{"formula": "B₄C₂SeS", "sg": "I4̄", "xc": "AM05", "remark": "doubtful: it includes the strain energy of another functional's geometry", "energy of mixing from B2CS and B2CSe in the I-42d structure [meV/atom]": 13.42}